Computed values

PBE0-D3(BJ) gives gaseous GaMe3(NH3) a total dipole moment of 4.29 D, a highest occupied molecular orbital (HOMO) energy of -6.73 eV, a theoretical HOMO-LUMO separation of 5.96 eV, a ZPE of 380.7 kJ/mol, a S°(298 K) of 414 J/(mol K) and a harmonic wavenumber of the most intense infrared absorption of 1173 cm-1.